Relaxed structures from a DFT study of Al on Si's site at the C core of the Frank partial of vacancy type in SiC (P63mc)

They can include metastable forms and reference structures, such as a clean host or a free molecule. Learned potentials proposed many of the starting structures, and made any amorphous part.

The defect in the dipole's cell (AlC360Si359, net moment 1 μB), relaxed in r2SCAN:
720
Lattice="15.9459 -19.0004 0.0069 16.0182 19.0004 0.1043 0 0 12.3107" pbc="T T T"
C 15.935 -9.073 0.031
Si 19.472 -8.432 0.049
C 21.251 -8.992 0.052
C 14.197 -6.488 0.051
C 19.481 -6.544 0.072
Si 15.983 -5.93 0.069
Si 21.236 -5.864 0.075
C 16.033 -4.059 0.105
C 21.253 -3.998 0.095
C 10.716 -3.715 0.068
Si 17.796 -3.437 0.111
Si 12.554 -3.341 0.103
C 8.988 2.868 0.118
Si 21.249 3.991 0.147
C 10.689 5.606 0.115
Si 7.114 5.756 0.066
C 16.01 5.93 0.123
C 21.275 5.851 0.107
Si 12.458 6.376 0.118
Si 17.771 6.572 0.116
C 7.125 7.661 0.063
C 12.468 8.254 0.096
C 17.768 8.464 0.091
Si 10.66 8.683 0.086
Si 15.991 9.079 0.091
C 10.663 10.564 0.065
C 17.875 -1.564 0.151
C 12.696 -1.514 0.185
Si 10.989 -0.875 0.237
Si 16.136 -0.935 0.161
Si 21.36 -0.913 0.151
C 16.127 0.93 0.193
Si 14.392 1.55 0.206
Si 19.541 1.552 0.223
C 14.295 3.409 0.161
C 19.493 3.422 0.156
Si 10.733 3.749 0.152
Si 16.033 4.057 0.153
C 11.039 0.914 0.284
C 21.277 0.916 0.305
Si 9.22 1.031 0.391
Al 6.323 0.28 1.2
C 25.256 0.461 1.346
C 8.006 -3.334 1.401
C 2.617 -2.913 1.447
Si 4.443 -2.293 1.424
C 4.405 -0.382 1.369
Si 0.779 0.323 1.429
C 16.778 -16.752 1.471
C 18.615 -14.195 1.521
C 13.231 -14.037 1.501
Si 15.03 -13.488 1.514
Si 20.402 -13.506 1.549
C 15.041 -11.569 1.543
C 9.73 -11.099 1.518
Si 13.286 -10.823 1.537
C 7.945 -8.389 1.501
Si 11.515 -8.15 1.539
C 6.166 -5.676 1.477
Si 7.973 -5.232 1.461
Si 24.228 -1.104 1.539
C 30.884 -0.306 1.538
Si 27.183 0.531 1.479
C 6.353 2.391 1.491
Si 2.662 2.88 1.473
C 20.399 -11.579 1.574
Si 18.605 -10.992 1.562
C 18.597 -9.093 1.581
C 13.266 -8.931 1.555
C 23.924 -8.745 1.601
Si 16.829 -8.455 1.578
Si 22.118 -8.303 1.596
C 16.845 -6.566 1.604
C 22.118 -6.435 1.611
C 11.522 -6.268 1.558
Si 18.61 -5.936 1.614
Si 13.341 -5.834 1.592
Si 23.865 -5.71 1.601
C 18.647 -4.063 1.643
C 13.401 -3.984 1.639
C 23.844 -3.89 1.598
Si 15.185 -3.419 1.65
Si 20.397 -3.404 1.642
Si 9.82 -3.026 1.609
Si 25.497 -2.977 1.592
C 29.106 -2.934 1.567
C 27.363 2.521 1.563
Si 29.186 3.026 1.576
Si 8.022 3.33 1.629
Si 23.877 3.801 1.577
C 8.034 5.235 1.617
C 23.932 5.647 1.589
Si 25.753 6.003 1.602
Si 9.776 6.103 1.646
Si 20.415 6.509 1.643
C 9.797 7.985 1.628
Si 7.981 8.378 1.605
C 15.123 8.422 1.634
C 20.417 8.391 1.622
Si 23.993 8.723 1.609
Si 13.329 8.942 1.631
Si 18.655 9.078 1.625
C 13.319 10.841 1.608
C 18.641 10.976 1.607
Si 11.51 11.299 1.602
Si 22.202 11.415 1.602
Si 16.856 11.633 1.604
C 11.495 13.214 1.589
C 16.837 13.552 1.583
Si 13.216 14.088 1.581
Si 18.634 14.173 1.577
Si 14.968 16.754 1.555
C 15.279 -1.554 1.698
C 20.492 -1.543 1.684
Si 13.553 -0.917 1.723
Si 18.733 -0.937 1.694
Si 16.96 1.562 1.731
C 11.679 3.32 1.702
C 16.896 3.439 1.695
C 22.092 3.36 1.69
Si 13.411 3.99 1.695
Si 18.642 4.056 1.691
C 13.371 5.841 1.662
C 18.641 5.932 1.658
Si 15.126 6.537 1.658
C 9.951 -1.19 1.798
C 13.566 0.925 1.753
C 18.697 0.928 1.751
Si 11.826 1.507 1.802
Si 22.168 1.515 1.882
C 8.758 -0.122 2.06
C 7.353 -0.627 2.615
Si 24.477 1.276 2.832
Si 7.191 -2.526 2.9
Si 3.542 0.298 2.913
C 14.037 -16.691 3.006
Si 15.871 -16.097 3.015
C 15.911 -14.171 3.048
Si 12.381 -13.298 3.045
Si 8.848 -7.853 3.04
C 8.836 -5.956 3.019
Si 5.312 -4.946 3.008
C 5.347 -3.005 2.969
C 1.695 -0.324 2.966
C 28.054 -0.27 3.041
C 3.583 2.241 3.002
Si 5.402 2.937 3.02
Si 17.711 -13.553 3.064
C 17.716 -11.633 3.094
C 12.383 -11.384 3.071
Si 15.942 -10.968 3.088
Si 21.262 -10.88 3.123
Si 10.637 -10.57 3.061
C 15.935 -9.073 3.109
C 21.251 -8.992 3.13
C 10.601 -8.679 3.071
Si 14.179 -8.366 3.101
Si 19.472 -8.432 3.127
Si 24.798 -8.04 3.141
C 14.197 -6.488 3.128
C 19.481 -6.544 3.15
C 24.799 -6.169 3.139
Si 15.983 -5.929 3.146
Si 10.662 -5.577 3.096
Si 26.521 -5.268 3.135
C 10.713 -3.712 3.147
Si 22.991 -3.316 3.136
C 26.492 -3.339 3.129
Si 28.156 -2.334 3.101
C 23.156 -1.42 3.11
Si 29.955 0.355 3.075
C 24.697 3.094 3.095
Si 26.542 3.325 3.112
C 5.374 4.896 3.088
C 26.6 5.247 3.136
Si 7.114 5.755 3.143
Si 23.074 6.33 3.139
C 7.125 7.661 3.143
C 23.076 8.204 3.146
C 10.663 10.564 3.143
C 21.303 10.846 3.144
C 15.973 10.981 3.148
Si 14.174 11.552 3.143
Si 19.538 11.587 3.142
C 14.145 13.493 3.123
C 19.528 13.506 3.12
Si 15.926 14.187 3.118
C 15.897 16.115 3.098
Si 17.721 16.75 3.085
Si 21.236 -5.864 3.153
C 16.033 -4.059 3.183
C 21.253 -3.998 3.173
Si 17.796 -3.437 3.188
Si 12.551 -3.339 3.182
C 17.875 -1.564 3.228
Si 16.135 -0.935 3.238
Si 21.36 -0.913 3.229
C 8.989 2.869 3.191
C 14.294 3.409 3.238
C 19.493 3.422 3.234
Si 10.732 3.749 3.228
Si 21.249 3.991 3.225
Si 16.033 4.057 3.23
C 10.689 5.606 3.192
C 16.01 5.93 3.201
C 21.275 5.851 3.184
Si 12.458 6.376 3.196
Si 17.77 6.572 3.193
C 12.468 8.254 3.174
C 17.768 8.464 3.169
Si 10.66 8.683 3.164
Si 21.321 8.956 3.156
Si 15.991 9.079 3.169
C 12.691 -1.512 3.263
Si 10.981 -0.874 3.314
C 16.125 0.93 3.269
Si 14.39 1.55 3.282
Si 19.541 1.552 3.3
C 11.04 0.915 3.365
C 21.277 0.916 3.382
Si 9.222 1.032 3.474
Si 6.336 0.232 4.276
C 4.484 -0.357 4.424
C 25.256 0.461 4.424
C 16.778 -16.752 4.549
Si 7.972 -5.234 4.542
C 8.003 -3.337 4.487
C 2.626 -2.901 4.522
Si 4.457 -2.307 4.493
Si 0.778 0.324 4.506
Si 2.662 2.879 4.545
C 18.614 -14.196 4.6
C 13.231 -14.037 4.579
Si 15.03 -13.488 4.591
Si 20.401 -13.506 4.628
C 15.041 -11.569 4.621
C 9.73 -11.099 4.596
Si 18.605 -10.992 4.641
Si 13.285 -10.823 4.614
C 13.266 -8.931 4.633
C 7.945 -8.389 4.579
Si 11.515 -8.149 4.617
C 11.522 -6.267 4.635
C 6.165 -5.677 4.555
C 29.107 -2.934 4.645
Si 24.228 -1.104 4.617
C 30.883 -0.306 4.619
Si 27.183 0.531 4.557
C 6.345 2.295 4.551
C 27.363 2.521 4.641
Si 14.968 16.755 4.633
C 20.398 -11.579 4.655
C 18.597 -9.093 4.659
C 23.924 -8.745 4.679
Si 16.829 -8.455 4.655
Si 22.118 -8.304 4.674
C 16.845 -6.566 4.682
C 22.118 -6.436 4.688
Si 18.611 -5.936 4.692
Si 13.341 -5.833 4.67
Si 23.866 -5.71 4.679
C 18.648 -4.063 4.72
C 13.401 -3.984 4.716
C 23.844 -3.89 4.676
Si 15.185 -3.419 4.727
Si 20.398 -3.404 4.72
Si 9.815 -3.019 4.689
Si 25.497 -2.977 4.67
Si 29.185 3.026 4.654
Si 8.034 3.31 4.704
Si 23.877 3.801 4.655
C 8.028 5.221 4.694
C 23.932 5.647 4.666
C 13.372 5.841 4.74
C 18.641 5.932 4.736
Si 25.753 6.003 4.679
Si 9.776 6.099 4.723
Si 15.126 6.537 4.736
Si 20.415 6.509 4.721
C 9.796 7.982 4.705
Si 7.981 8.377 4.683
C 15.123 8.423 4.712
C 20.417 8.391 4.699
Si 23.993 8.723 4.686
Si 13.329 8.942 4.709
Si 18.655 9.078 4.703
C 13.319 10.841 4.686
C 18.641 10.976 4.685
Si 11.51 11.299 4.68
Si 22.201 11.414 4.68
Si 16.858 11.634 4.682
C 11.495 13.214 4.667
C 16.84 13.556 4.661
Si 13.216 14.088 4.659
Si 18.638 14.175 4.654
C 15.279 -1.554 4.775
C 20.492 -1.543 4.761
Si 13.552 -0.916 4.8
Si 18.734 -0.936 4.771
C 13.568 0.926 4.831
C 18.697 0.928 4.828
Si 16.96 1.563 4.808
C 11.679 3.32 4.779
C 16.896 3.439 4.772
C 22.092 3.36 4.768
Si 13.411 3.99 4.772
Si 18.642 4.056 4.768
C 9.945 -1.182 4.884
Si 11.83 1.507 4.879
Si 22.167 1.515 4.96
C 8.767 -0.079 5.134
C 7.293 -0.561 5.656
Si 24.477 1.276 5.91
C 5.346 -3.002 6.046
Si 7.182 -2.518 5.971
C 1.714 -0.323 6.035
Si 3.561 0.308 5.995
C 14.038 -16.691 6.084
Si 15.871 -16.097 6.093
C 15.911 -14.171 6.126
Si 17.71 -13.555 6.141
Si 12.381 -13.297 6.122
C 12.383 -11.384 6.149
Si 10.637 -10.57 6.138
C 10.601 -8.68 6.149
Si 8.848 -7.854 6.119
C 8.836 -5.956 6.097
Si 5.313 -4.948 6.085
C 28.055 -0.27 6.119
C 3.584 2.239 6.079
Si 5.4 2.913 6.1
C 17.715 -11.635 6.172
Si 15.941 -10.969 6.165
Si 21.262 -10.881 6.2
C 15.936 -9.073 6.187
C 21.252 -8.993 6.208
Si 14.179 -8.367 6.179
Si 19.473 -8.433 6.205
Si 24.798 -8.04 6.219
C 14.198 -6.489 6.205
C 19.481 -6.545 6.228
C 24.8 -6.169 6.217
Si 15.984 -5.93 6.224
Si 21.236 -5.864 6.23
Si 10.663 -5.576 6.173
Si 26.521 -5.268 6.213
C 10.713 -3.709 6.224
Si 22.991 -3.316 6.214
C 26.492 -3.338 6.206
Si 28.156 -2.333 6.179
C 23.155 -1.42 6.188
Si 29.956 0.356 6.153
C 24.697 3.094 6.173
Si 26.542 3.325 6.19
C 5.38 4.876 6.157
C 26.6 5.247 6.214
Si 7.115 5.749 6.22
Si 23.074 6.33 6.217
C 7.126 7.656 6.22
C 23.076 8.203 6.223
C 17.768 8.464 6.247
Si 10.659 8.682 6.242
Si 21.321 8.956 6.234
Si 15.992 9.079 6.246
C 10.663 10.563 6.221
C 21.303 10.846 6.222
C 15.974 10.982 6.225
Si 14.174 11.553 6.22
Si 19.538 11.587 6.219
C 14.147 13.494 6.201
C 19.528 13.508 6.198
Si 15.928 14.189 6.196
C 15.901 16.118 6.175
Si 17.727 16.752 6.163
C 16.033 -4.059 6.26
C 21.253 -3.998 6.25
Si 17.797 -3.437 6.265
Si 12.552 -3.339 6.259
C 17.875 -1.564 6.305
C 12.693 -1.512 6.342
Si 16.136 -0.935 6.315
Si 21.36 -0.913 6.306
C 16.127 0.93 6.347
C 8.99 2.868 6.273
C 14.295 3.41 6.316
C 19.492 3.422 6.312
Si 10.736 3.75 6.306
Si 21.248 3.991 6.302
Si 16.033 4.057 6.308
C 10.689 5.606 6.27
C 16.011 5.93 6.279
C 21.275 5.851 6.262
Si 12.458 6.376 6.274
Si 17.771 6.572 6.271
C 12.468 8.254 6.252
Si 10.984 -0.872 6.392
C 11.049 0.916 6.446
Si 14.393 1.551 6.359
Si 19.54 1.552 6.378
C 21.276 0.916 6.46
Si 9.235 1.036 6.551
Si 6.338 0.241 7.369
C 4.489 -0.355 7.505
C 25.255 0.462 7.502
C 16.781 -16.752 7.626
C 6.166 -5.675 7.632
Si 7.972 -5.229 7.616
C 8.001 -3.322 7.558
C 2.628 -2.9 7.601
Si 4.458 -2.306 7.575
Si 0.788 0.325 7.583
Si 27.182 0.532 7.635
C 6.347 2.29 7.633
Si 2.662 2.879 7.627
C 18.616 -14.198 7.676
C 13.231 -14.037 7.656
Si 15.03 -13.488 7.669
Si 20.404 -13.515 7.703
C 15.04 -11.569 7.698
C 20.4 -11.585 7.729
C 9.73 -11.099 7.674
Si 18.606 -10.995 7.718
Si 13.285 -10.823 7.692
C 18.598 -9.095 7.737
C 13.266 -8.931 7.71
Si 16.83 -8.456 7.733
C 7.944 -8.39 7.656
Si 11.515 -8.15 7.694
C 11.524 -6.268 7.711
Si 13.342 -5.834 7.746
Si 25.497 -2.976 7.748
C 29.108 -2.933 7.722
Si 24.228 -1.104 7.695
C 30.89 -0.305 7.694
C 27.363 2.521 7.718
Si 29.185 3.027 7.731
Si 23.877 3.801 7.733
C 23.932 5.647 7.744
C 11.496 13.214 7.745
C 16.841 13.557 7.739
Si 13.217 14.089 7.737
Si 18.639 14.175 7.732
Si 14.971 16.756 7.711
C 23.924 -8.746 7.756
Si 22.118 -8.303 7.751
C 16.845 -6.567 7.759
C 22.118 -6.436 7.766
Si 18.611 -5.936 7.769
Si 23.866 -5.71 7.756
C 18.648 -4.063 7.798
C 13.402 -3.984 7.792
C 23.843 -3.89 7.753
Si 15.186 -3.419 7.804
Si 20.398 -3.404 7.798
Si 9.818 -3.019 7.766
C 20.492 -1.543 7.839
Si 18.734 -0.937 7.849
Si 8.035 3.311 7.784
C 22.092 3.36 7.846
Si 18.642 4.056 7.846
C 8.028 5.219 7.773
C 13.372 5.842 7.818
C 18.641 5.932 7.814
Si 25.753 6.003 7.757
Si 9.776 6.099 7.801
Si 15.126 6.537 7.813
Si 20.415 6.509 7.799
C 9.796 7.982 7.783
Si 7.981 8.376 7.761
C 15.123 8.423 7.79
C 20.417 8.391 7.777
Si 23.993 8.722 7.764
Si 13.329 8.942 7.786
Si 18.655 9.079 7.781
C 13.319 10.842 7.763
C 18.641 10.977 7.762
Si 11.511 11.299 7.757
Si 22.202 11.415 7.758
Si 16.858 11.635 7.76
C 15.282 -1.554 7.852
Si 13.557 -0.916 7.876
C 13.574 0.926 7.908
C 18.697 0.928 7.906
Si 16.96 1.562 7.886
C 11.681 3.322 7.858
C 16.896 3.439 7.85
Si 13.413 3.991 7.85
C 9.946 -1.183 7.965
Si 11.838 1.509 7.957
Si 22.167 1.515 8.038
C 8.765 -0.094 8.212
C 7.298 -0.566 8.726
Si 24.477 1.276 8.988
C 5.348 -3.001 9.125
Si 7.183 -2.517 9.055
C 1.718 -0.323 9.114
Si 3.565 0.308 9.083
C 14.038 -16.691 9.161
Si 15.872 -16.097 9.171
C 15.911 -14.171 9.203
Si 17.71 -13.555 9.219
Si 12.381 -13.297 9.2
C 17.715 -11.635 9.249
C 12.383 -11.384 9.226
Si 15.941 -10.969 9.243
Si 10.637 -10.57 9.216
C 10.601 -8.68 9.226
Si 8.848 -7.854 9.194
C 8.837 -5.957 9.171
Si 10.665 -5.578 9.249
Si 5.314 -4.947 9.165
C 28.055 -0.269 9.195
Si 29.956 0.356 9.229
C 3.585 2.239 9.159
Si 5.4 2.913 9.185
C 5.38 4.876 9.235
Si 17.728 16.752 9.243
Si 21.262 -10.881 9.276
C 15.936 -9.073 9.264
C 21.252 -8.993 9.284
Si 14.179 -8.367 9.256
Si 19.473 -8.433 9.282
Si 24.798 -8.04 9.296
C 14.198 -6.489 9.283
C 19.481 -6.545 9.305
C 24.8 -6.169 9.294
Si 15.984 -5.93 9.301
Si 21.236 -5.864 9.308
Si 26.521 -5.268 9.29
C 16.033 -4.059 9.337
C 21.253 -3.998 9.328
C 10.717 -3.713 9.298
Si 17.797 -3.437 9.343
Si 12.555 -3.341 9.335
Si 22.991 -3.316 9.292
C 26.492 -3.338 9.284
Si 28.156 -2.333 9.256
C 23.155 -1.42 9.266
C 24.697 3.094 9.25
Si 26.542 3.325 9.267
C 26.6 5.248 9.291
C 10.689 5.607 9.348
Si 7.114 5.749 9.299
C 21.275 5.851 9.34
Si 23.074 6.33 9.295
Si 17.771 6.572 9.349
C 7.125 7.656 9.297
C 23.076 8.203 9.301
C 12.468 8.254 9.329
C 17.768 8.464 9.324
Si 10.659 8.682 9.319
Si 21.321 8.957 9.312
Si 15.992 9.079 9.324
C 10.663 10.563 9.298
C 21.304 10.847 9.299
C 15.974 10.982 9.303
Si 14.175 11.553 9.298
Si 19.538 11.588 9.297
C 14.147 13.495 9.279
C 19.529 13.508 9.276
Si 15.929 14.189 9.274
C 15.902 16.118 9.253
C 17.876 -1.564 9.383
C 12.7 -1.514 9.416
Si 16.137 -0.935 9.393
Si 21.359 -0.913 9.384
C 16.128 0.93 9.426
Si 14.394 1.551 9.439
C 8.992 2.869 9.352
C 14.295 3.41 9.394
C 19.492 3.422 9.389
Si 10.738 3.751 9.385
Si 21.248 3.991 9.38
Si 16.034 4.057 9.386
C 16.011 5.93 9.356
Si 12.459 6.377 9.352
Si 10.996 -0.874 9.467
C 11.055 0.915 9.519
C 21.276 0.916 9.538
Si 19.54 1.552 9.456
Si 9.247 1.04 9.621
Si 6.345 0.238 10.464
C 8.009 -3.338 10.632
C 4.493 -0.355 10.595
C 25.256 0.461 10.579
C 16.78 -16.751 10.704
C 13.231 -14.037 10.734
Si 15.03 -13.488 10.747
C 7.945 -8.389 10.734
C 6.166 -5.675 10.711
Si 7.975 -5.235 10.692
C 2.628 -2.899 10.68
Si 4.461 -2.305 10.658
Si 0.78 0.324 10.66
Si 27.183 0.531 10.712
C 6.348 2.296 10.718
Si 2.664 2.879 10.709
C 18.615 -14.197 10.753
Si 20.401 -13.507 10.779
C 15.041 -11.569 10.776
C 20.398 -11.579 10.804
C 9.73 -11.099 10.751
Si 18.605 -10.992 10.794
Si 13.285 -10.823 10.769
C 18.597 -9.093 10.814
C 13.267 -8.931 10.788
C 23.924 -8.745 10.833
Si 16.829 -8.455 10.81
Si 22.118 -8.303 10.829
Si 11.515 -8.15 10.771
C 16.845 -6.566 10.837
C 22.118 -6.435 10.844
C 11.523 -6.268 10.789
Si 18.611 -5.936 10.847
Si 13.342 -5.834 10.824
Si 23.866 -5.71 10.834
C 23.844 -3.89 10.831
Si 9.824 -3.03 10.841
Si 25.497 -2.977 10.825
C 29.107 -2.933 10.799
Si 24.228 -1.104 10.772
C 30.885 -0.306 10.769
C 27.363 2.521 10.796
Si 29.186 3.026 10.809
Si 23.877 3.801 10.811
C 23.932 5.647 10.822
Si 25.753 6.003 10.835
Si 7.981 8.377 10.838
Si 23.993 8.723 10.841
C 13.319 10.841 10.841
C 18.641 10.977 10.84
Si 11.51 11.299 10.835
Si 22.202 11.415 10.836
Si 16.858 11.635 10.838
C 11.495 13.214 10.822
C 16.841 13.557 10.817
Si 13.216 14.088 10.814
Si 18.639 14.176 10.811
Si 14.969 16.755 10.788
C 18.647 -4.063 10.876
C 13.402 -3.984 10.87
Si 15.186 -3.419 10.882
Si 20.397 -3.404 10.875
C 15.282 -1.554 10.93
C 20.492 -1.543 10.917
Si 18.733 -0.937 10.927
Si 8.034 3.312 10.866
C 11.681 3.321 10.936
C 16.896 3.439 10.928
C 22.092 3.36 10.923
Si 13.412 3.991 10.928
Si 18.642 4.056 10.924
C 8.028 5.221 10.851
C 13.372 5.841 10.895
C 18.641 5.932 10.891
Si 9.776 6.099 10.879
Si 15.126 6.537 10.891
Si 20.415 6.509 10.877
C 9.796 7.982 10.861
C 15.123 8.423 10.867
C 20.417 8.391 10.855
Si 13.329 8.942 10.864
Si 18.655 9.079 10.859
C 9.964 -1.195 11.029
Si 13.556 -0.917 10.955
C 13.571 0.925 10.987
C 18.697 0.928 10.985
Si 11.834 1.509 11.036
Si 16.961 1.562 10.964
Si 22.167 1.515 11.115
C 8.784 -0.14 11.265
C 7.364 -0.62 11.741
Si 7.191 -2.518 12.122
Si 24.477 1.276 12.065
C 14.038 -16.691 12.238
Si 15.871 -16.097 12.248
Si 5.315 -4.942 12.243
C 5.349 -2.996 12.205
C 1.698 -0.324 12.185
Si 3.549 0.3 12.176
C 3.586 2.242 12.239
C 15.912 -14.171 12.281
Si 17.711 -13.554 12.297
Si 12.381 -13.298 12.277
C 17.716 -11.634 12.326
C 12.383 -11.384 12.304
Si 15.942 -10.969 12.32
Si 10.637 -10.57 12.293
C 10.601 -8.68 12.304
Si 14.179 -8.367 12.334
Si 8.848 -7.854 12.273
C 8.837 -5.957 12.251
Si 10.664 -5.579 12.328
Si 28.156 -2.334 12.334
C 23.155 -1.42 12.344
C 28.055 -0.27 12.273
Si 29.956 0.356 12.307
Si 5.404 2.936 12.276
C 24.697 3.094 12.328
Si 26.542 3.325 12.345
C 5.375 4.896 12.306
C 15.898 16.116 12.33
Si 17.723 16.751 12.322
Si 21.262 -10.88 12.353
Si 24.798 -8.039 12.374
C 24.799 -6.169 12.372
Si 26.521 -5.268 12.368
Si 22.991 -3.316 12.369
C 26.492 -3.339 12.361
C 26.6 5.247 12.369
Si 23.074 6.33 12.372
C 23.076 8.204 12.379
Si 21.321 8.957 12.389
C 21.304 10.846 12.377
C 15.973 10.981 12.38
Si 14.174 11.553 12.376
Si 19.539 11.589 12.375
C 14.145 13.493 12.356
C 19.529 13.508 12.354
Si 15.927 14.188 12.352
